Calculated properties

Crystal, Space group, System, Theory, Remark, Result
Si₀.₅Ge₀.₅(100)-(2×1) slab with one H adsorbed on each atom of the surface dimers, -, "reaction Si-H* + Ru(tmm)(CO)3 → Si-Ru(CO)3(tmm·H)* (Ru(tmm)(CO)3 = tricarbonyl(trimethylenemethane)ruthenium), 1.22 nm² slab cell, gas phase at 10 Pa", transition-state theory on r2SCAN+rVV10, "this method missed its lab check on sticking probabilities; from a constrained structure, not a true saddle; one random arrangement of the alloy; with estimated vibrations", "log₁₀ of the net reaction rate per surface site (s⁻¹) at 150 °C, side reactions ignored -17.5; log₁₀ of the net reaction rate per surface site (s⁻¹) at 250 °C, side reactions ignored -14.3; log₁₀ of the net reaction rate per surface site (s⁻¹) at 350 °C, side reactions ignored -12.1; log₁₀ of the net reaction rate per surface site (s⁻¹) at 450 °C, side reactions ignored -10.5"
dissociative electron attachment to gas-phase AlH₃(PH₃) yielding AlH₂(PH₃)⁻ + H, -, -, PBE0-D3(BJ)//ωB97X-D3(BJ), not checked against measurements, thermochemical threshold E_th(0 K) 2.57 eV
gas-phase dissociative electron attachment e⁻ + In(acac)3 → In(acac)2 + acac⁻, -, acac: acetylacetonato, B2GP-PLYP-D3(BJ)//ωB97X-D3(BJ), not checked against measurements, thermochemical threshold E_th(0 K) 1.20 eV
amorphous Al2O3 with 7.2 OH per nm², -, "reaction [C4H9O3P]H* + Mo(NtBu)2(NMe2)2 → [C4H9O3P]Mo(NtBu)2(NMe2)* + HNMe2 (Mo(NtBu)2(NMe2)2 = bis(tert-butylimido)bis(dimethylamido)molybdenum) at a full inhibitor layer of butylphosphonic acid (bound by BuPO3H2 + OH* → PC4H10O3* + H2O; 5.4 per nm²), less one molecule per cell,, 1.11 nm² cell", HSE06-D3(BJ)//r2SCAN+rVV10, not checked against measurements; a chelated product may be lower; one patch of a glass that a learned potential made; the reference layer relaxed to a lower form; the slab has a lower form, "final-state energy with products adsorbed, relative to reactants at infinite separation -1.43 eV; overall reaction energy, separated reactants to separated products -1.26 eV"
α-cristobalite SiO₂(101) with a single-silanol density of 4.9 nm⁻², -, "band of the bend of OH bonded to Si (mixed with the Si-O stretch of OH bonded to Si; 3 modes per cell) at the reacting site after the step O-H* + HfBr4 → O-HfBr3* + HBr, lateral cell size 1.6 nm²", r2SCAN+rVV10, "such values missed their lab check in r2SCAN+rVV10; the product may have lower forms; less sure, as it couples to atoms that were held", mean harmonic wavenumber weighted by IR intensity 875 1/cm; harmonic wavenumber with deuterium substituted for hydrogen 723 1/cm
Ga–N bond cleavage in Ga(OH)₂(H₂O)-NHGa(OH)₂(H₂O) (a cluster model of GaN) by NH₃ in aqueous solution, -, "with 3 extra explicit water molecules and 1 M etchant, route where the new group first attaches to the metal", ωB97M-V/SMD//B3LYP-D4, "this method missed its lab check; includes the metal's uptake of water; the metal may hold too few waters; forms with a further bridge, which can be much lower, were left out", "G(reactant complex) − G(separated reactants) at 25 °C -20.0 kJ/mol; relative Gibbs energy of TS1 (Ga-N formation, 25 °C, separated reactants taken as zero) 18.4 kJ/mol; ΔG(separated reactants → intermediate) at 25 °C, with the bond still intact and a new ligand other than water on the metal -15.2 kJ/mol; Gibbs free energy of TS2 (Ga–N bond cleavage) relative to the separated reactants at 25 °C 37.0 kJ/mol; Gibbs free energy of the product complex relative to the separated reactants at 25 °C -29.7 kJ/mol"
non-polar Pbcn phase of Hf₀.₅Zr₀.₅O₂ with 12.5% of the cations replaced by Ti, -, "fully relaxed Hf₁₄Zr₁₄Ti₄O₆₄ supercell, one special quasi-random structure", r2SCAN+rVV10, not checked against measurements, minimum pseudocubic lattice parameter 4.914 Å; middle pseudocubic lattice parameter 5.155 Å; longest pseudocubic lattice parameter 5.634 Å
"m-ZrO₂(1̄11), initially bare, θ(HF) = 10.5 nm⁻²", -, lateral cell area of 1.33 nm², HSE06//r2SCAN+rVV10, "a rebuilt layer, which a real surface needn't reach", "vacuum level shift relative to the unmodified surface, referenced to the electrostatic potential deep in the slab 0.27 eV"
amorphous In-Ga-Zn oxide (In:Ga:Zn = 1:2:1), -, "Ga atom (bonded to 5 O; to 6 O without the defect; 3.99 Å from the defect) at an O vacancy holding one H (charge +1; as H on metal; the missing O was bonded to 3 Ga; nearest metals Ga at 1.9 Å, Ga at 2.3 Å, Ga at 2.3 Å, Zn at 2.5 Å and Ga at 3.4 Å)", LAK on r2SCAN geometries, such values missed their lab check; a learned potential made the glass, gallium-71 quadrupolar coupling C_Q 21.6 MHz
a-In–Ga–Zn–O with cation ratio In:Ga:Zn = 2:1:2, -, "O atom (bonded to 2 In and 1 Ga; 3.15 Å from the defect) at an O vacancy (charge +2; the missing O was bonded to 2 In, 1 Ga and 1 Zn; nearest metals Zn at 2.0 Å, Ga at 2.4 Å, In at 2.4 Å, In at 2.4 Å and Zn at 3.2 Å)", DFT (r2SCAN), such values missed their lab check; a learned potential made the glass; includes a lasting rearrangement of the glass, C_Q(¹⁷O) 5.32 MHz; electric-field-gradient (EFG) asymmetry η 0.56
dissociation step *AlH(CH₃)F → *AlHF + *CH₃ on the (110) facet of RhAl terminated by both Al and Rh, -, -, harmonic transition-state theory on rev-vdW-DF2, this method missed its lab check on barriers, log10(k_f/s⁻¹) at 200 °C 4.7; log10(k_f/s⁻¹) at 300 °C 6.1; log10(k_f/s⁻¹) at 400 °C 7.1; log10 of the reaction probability per incident gas molecule at 300 °C 0.0
2×1-reconstructed Si(100) slab with both atoms of every dimer singly F-terminated, -, "C atom (bonded to 3 H and Si; one of 3 alike) of intact adsorbed SiMe3(NMe2), at a coverage of 0.85/nm²", r2SCAN on r2SCAN+rVV10 geometries, -, "ground-state partial charge on C from Bader analysis -0.68 e; Bader charge on core-ionised C, counting the hole's positive charge -1.40 e; adsorbate Bader electron gain in the core-hole state (overstates charge transfer) 0.09; difference between the highest and lowest initial-state C 1s shifts of like atoms 0.30 eV"
amorphous InGaZnO4 (cooled at 3 K/ps), -, "In atom (neighbours O at 2.00, 2.01, 2.11, 2.35 and 2.58 Å; nearest metal In at 3.36 Å; 4.61 Å from the defect) at an O vacancy (charge +1; the missing O was bonded to 3 Ga; nearest metals Ga at 1.9 Å, Ga at 1.9 Å, Ga at 2.2 Å, Ga at 2.9 Å and Zn at 3.4 Å)", DFT (r2SCAN), not checked against measurements; a learned potential made the glass; this method's Ga and In couplings were 30 to 70% too small in two measured radicals; the isotropic part lacks core polarization; this form is never the stable one in HSE06, isotropic hyperfine constant A_iso of ¹¹⁵In -20.3 MHz; ¹¹⁵In HFCC (smallest-magnitude principal component) -19.5 MHz; ¹¹⁵In HFCC (intermediate-magnitude principal component) -20.5 MHz; ¹¹⁵In hyperfine coupling tensor principal component (largest in magnitude) -20.9 MHz
amorphous HfO₂ surface with an OH density of 6.7 nm⁻², -, "methoxo(methyl)bis(methylcyclopentadienyl)hafnium adsorbed on a full inhibitor layer of butylphosphonic acid (bound by BuPO3H2 + OH* → PC4H10O3* + H2O; 3.3 per nm²), less one molecule per cell,, 1.19 nm² slab cell, gas phase at 10 Pa", transition-state theory on optB88-vdW//r2SCAN+rVV10, not checked against measurements; one patch of a glass that a learned potential made; with estimated vibrations, "common logarithm of the fraction of sites occupied by the intact molecule at equilibrium at 250 °C, disregarding reactions -1.3"
HfZrO4, Pc, "Ti on Hf's site, an ordered alloy, in its lowest form at each charge", DD-r2SCAN, the supercell may bias an open shell's anisotropy; not checked against measurements, "P_min (q = -1, E_F at VBM), lowest principal value of the elastic dipole tensor P_ij (P > 0 for expansion) -3.4 eV; median eigenvalue of P_ij for q = -1 and E_F = E_v (positive = lattice expansion) 0.2 eV; maximum eigenvalue of the elastic dipole tensor P_ij for q = -1 and E_F = E_VBM (positive = expansive) 0.6 eV"
reaction Al(hfac)Cl2* → Al(hfac)Cl* + Cl* on Al-terminated θ-CuAl2(001), -, hfac: hexafluoroacetylacetonate, optB88-vdW//rev-vdW-DF2, this method puts whole depositions too far uphill, reaction energy with each species adsorbed separately -0.17 eV